Simulation summary

Formula	Symmetry	System	Method	Remark	Result
monoclinic HfO2	P21/c	Sr on Hf's site next to a vacancy of O, in its lowest form at each charge	HSE	the supercell may bias an open shell's anisotropy; not checked against measurements	change in formation energy at a hydrostatic volume change of -1.5% (charge -1, Fermi level at the valence band top) 162 meV; change in formation energy at a hydrostatic volume change of +1.5% (charge -1, Fermi level at the valence band top) -163 meV; change in formation energy at -2% biaxial strain in the (001) plane (charge -1, Fermi level at the valence band top) 400 meV; change in formation energy at +2% biaxial strain in the (001) plane (charge -1, Fermi level at the valence band top) -388 meV; change in formation energy at -1% strain under uniaxial stress along [100] (charge -1, Fermi level at the valence band top) 73 meV; change in formation energy at +1% strain under uniaxial stress along [100] (charge -1, Fermi level at the valence band top) -83 meV
silicon	-	As at a substitutional site adjacent to Te at a substitutional site, ground-state configuration in each charge state	HSE	the pair may not be bound	change in formation energy at a hydrostatic volume change of -1.5% (charge +2, Fermi level at the valence band top) 161 meV; change in formation energy at a hydrostatic volume change of +1.5% (charge +2, Fermi level at the valence band top) -158 meV; change in formation energy at +1% strain under uniaxial stress along [110] in the most favourable orientation (charge +2, Fermi level at the valence band top) -17 meV
baddeleyite (zirconium dioxide)	-	Nb at the Zr position adjacent to a Zr-site vacancy, ground-state configuration in each charge state	HSE	the supercell may bias an open shell's anisotropy; not checked against measurements	change in formation energy at a hydrostatic volume change of -1.5% (charge -4, Fermi level at the valence band top) 145 meV; change in formation energy at a hydrostatic volume change of +1.5% (charge -4, Fermi level at the valence band top) -108 meV; change in formation energy at -2% biaxial strain in the (001) plane (charge -4, Fermi level at the valence band top) 590 meV; change in formation energy at +2% biaxial strain in the (001) plane (charge -4, Fermi level at the valence band top) -516 meV; change in formation energy at -1% strain under uniaxial stress along [100] (charge -4, Fermi level at the valence band top) 168 meV; change in formation energy at +1% strain under uniaxial stress along [100] (charge -4, Fermi level at the valence band top) -178 meV
wurtzite GaN	P63mc	Fe on Ga's site next to Mg on Ga's site, in its lowest form at each charge	HSE	not checked against measurements	change in formation energy at a hydrostatic volume change of -1.5% (charge -1, Fermi level at the valence band top) 74 meV; change in formation energy at a hydrostatic volume change of +1.5% (charge -1, Fermi level at the valence band top) -76 meV; change in formation energy at -2% biaxial strain in the (001) plane (charge -1, Fermi level at the valence band top) 108 meV; change in formation energy at +2% biaxial strain in the (001) plane (charge -1, Fermi level at the valence band top) -293 meV; change in formation energy at -1% strain under uniaxial stress along [100] in the most favourable orientation (charge -1, Fermi level at the valence band top) -18 meV; change in formation energy at +1% strain under uniaxial stress along [100] in the most favourable orientation (charge -1, Fermi level at the valence band top) -62 meV
carbon	Fd3̄m, cubic	S at a substitutional site adjacent to a H interstitial, ground-state configuration in each charge state	HSE	-	change in formation energy at a hydrostatic volume change of -1.5% (charge +1, Fermi level at the valence band top) 437 meV; change in formation energy at a hydrostatic volume change of +1.5% (charge +1, Fermi level at the valence band top) -426 meV; change in formation energy at -2% biaxial strain in the (001) plane in the most favourable orientation (charge +1, Fermi level at the valence band top) 1174 meV; change in formation energy at +2% biaxial strain in the (001) plane in the most favourable orientation (charge +1, Fermi level at the valence band top) -743 meV; change in formation energy at -1% strain under uniaxial stress along [110] in the most favourable orientation (charge +1, Fermi level at the valence band top) 255 meV; change in formation energy at +1% strain under uniaxial stress along [110] in the most favourable orientation (charge +1, Fermi level at the valence band top) -237 meV
3C-silicon carbide	-	C on the Si site adjacent to a Si-site vacancy, ground-state configuration in each charge state	HSE	the spin is unsure; not checked against measurements	change in formation energy at a hydrostatic volume change of -1.5% (charge -1, Fermi level at the valence band top) -175 meV; change in formation energy at a hydrostatic volume change of +1.5% (charge -1, Fermi level at the valence band top) 155 meV; change in formation energy at -2% biaxial strain in the (001) plane in the most favourable orientation (charge -1, Fermi level at the valence band top) -505 meV; change in formation energy at +2% biaxial strain in the (001) plane in the most favourable orientation (charge -1, Fermi level at the valence band top) -25 meV; change in formation energy at -1% strain under uniaxial stress along [110] in the most favourable orientation (charge -1, Fermi level at the valence band top) -183 meV; change in formation energy at +1% strain under uniaxial stress along [110] in the most favourable orientation (charge -1, Fermi level at the valence band top) -27 meV
sapphire (aluminum oxide)	-	Hf at the Al position adjacent to Si at the Al position, ground-state configuration in each charge state	HSE	the pair may not be bound; not checked against measurements	change in formation energy at a hydrostatic volume change of -1.5% (charge +2, Fermi level at the valence band top) 212 meV; change in formation energy at a hydrostatic volume change of +1.5% (charge +2, Fermi level at the valence band top) -205 meV; change in formation energy at -2% biaxial strain in the (001) plane (charge +2, Fermi level at the valence band top) 601 meV; change in formation energy at +2% biaxial strain in the (001) plane (charge +2, Fermi level at the valence band top) -131 meV; change in formation energy at -1% strain under uniaxial stress along [100] in the most favourable orientation (charge +2, Fermi level at the valence band top) 89 meV; change in formation energy at +1% strain under uniaxial stress along [100] in the most favourable orientation (charge +2, Fermi level at the valence band top) -42 meV
β-Ga2O3	C2/m	Ca on Ga's site next to a vacancy of Ga, in its lowest form at each charge	HSE	the supercell may bias an open shell's anisotropy; not checked against measurements	change in formation energy at a hydrostatic volume change of -1.5% (charge -1, Fermi level at the valence band top) 190 meV; change in formation energy at a hydrostatic volume change of +1.5% (charge -1, Fermi level at the valence band top) -215 meV; change in formation energy at -2% biaxial strain in the (001) plane (charge -1, Fermi level at the valence band top) 527 meV; change in formation energy at +2% biaxial strain in the (001) plane (charge -1, Fermi level at the valence band top) -798 meV; change in formation energy at -1% strain under uniaxial stress along [100] (charge -1, Fermi level at the valence band top) 98 meV; change in formation energy at +1% strain under uniaxial stress along [100] (charge -1, Fermi level at the valence band top) -112 meV
aluminum nitride	-	Be at the Al position adjacent to Li at the Al position, ground-state configuration in each charge state	HSE	not checked against measurements	change in formation energy at a hydrostatic volume change of -1.5% (charge -1, Fermi level at the valence band top) -11 meV; change in formation energy at a hydrostatic volume change of +1.5% (charge -1, Fermi level at the valence band top) -4 meV; change in formation energy at -2% biaxial strain in the (001) plane (charge -1, Fermi level at the valence band top) 196 meV; change in formation energy at +2% biaxial strain in the (001) plane (charge -1, Fermi level at the valence band top) -309 meV; change in formation energy at -1% strain under uniaxial stress along [100] in the most favourable orientation (charge -1, Fermi level at the valence band top) 34 meV; change in formation energy at +1% strain under uniaxial stress along [100] in the most favourable orientation (charge -1, Fermi level at the valence band top) -66 meV
sinoite (disilicon dinitride oxide)	-	F at the O position adjacent to N on the O site, ground-state configuration in each charge state	HSE	not checked against measurements	change in formation energy at a hydrostatic volume change of -1.5% (charge 0) 45 meV; change in formation energy at a hydrostatic volume change of +1.5% (charge 0) -51 meV; change in formation energy at -2% biaxial strain in the (001) plane (charge 0) 120 meV; change in formation energy at +2% biaxial strain in the (001) plane (charge 0) -187 meV; change in formation energy at -1% strain under uniaxial stress along [100] (charge 0) 41 meV; change in formation energy at +1% strain under uniaxial stress along [100] (charge 0) -48 meV
HfSiO4	I41/amd	Al on Si's site next to a vacancy of O, in its lowest form at each charge	HSE	the pair may not be bound; not checked against measurements	change in formation energy at a hydrostatic volume change of -1.5% (charge -1, Fermi level at the valence band top) 12 meV; change in formation energy at a hydrostatic volume change of +1.5% (charge -1, Fermi level at the valence band top) -26 meV; change in formation energy at -2% biaxial strain in the (001) plane (charge -1, Fermi level at the valence band top) -75 meV; change in formation energy at +2% biaxial strain in the (001) plane (charge -1, Fermi level at the valence band top) 8 meV; change in formation energy at -1% strain under uniaxial stress along [100] in the most favourable orientation (charge -1, Fermi level at the valence band top) -29 meV; change in formation energy at +1% strain under uniaxial stress along [100] in the most favourable orientation (charge -1, Fermi level at the valence band top) -6 meV
alpha-quartz SiO2	P3221	Mg on Si's site next to interstitial H, in its lowest form at each charge	HSE	not checked against measurements	change in formation energy at a hydrostatic volume change of -1.5% (charge -1, Fermi level at the valence band top) 58 meV; change in formation energy at a hydrostatic volume change of +1.5% (charge -1, Fermi level at the valence band top) -59 meV; change in formation energy at -2% biaxial strain in the (001) plane (charge -1, Fermi level at the valence band top) 208 meV; change in formation energy at +2% biaxial strain in the (001) plane (charge -1, Fermi level at the valence band top) -222 meV; change in formation energy at -1% strain under uniaxial stress along [100] in the most favourable orientation (charge -1, Fermi level at the valence band top) 6 meV; change in formation energy at +1% strain under uniaxial stress along [100] in the most favourable orientation (charge -1, Fermi level at the valence band top) -90 meV
cubic scandia	-	N at the O position adjacent to N at the O position, ground-state configuration in each charge state	HSE	the supercell may bias an open shell's anisotropy; not checked against measurements	change in formation energy at a hydrostatic volume change of -1.5% (charge +2, Fermi level at the valence band top) 112 meV; change in formation energy at a hydrostatic volume change of +1.5% (charge +2, Fermi level at the valence band top) -113 meV; change in formation energy at -2% biaxial strain in the (001) plane in the most favourable orientation (charge +2, Fermi level at the valence band top) 67 meV; change in formation energy at +2% biaxial strain in the (001) plane in the most favourable orientation (charge +2, Fermi level at the valence band top) -123 meV; change in formation energy at -1% strain under uniaxial stress along [110] in the most favourable orientation (charge +2, Fermi level at the valence band top) -24 meV; change in formation energy at +1% strain under uniaxial stress along [110] in the most favourable orientation (charge +2, Fermi level at the valence band top) -24 meV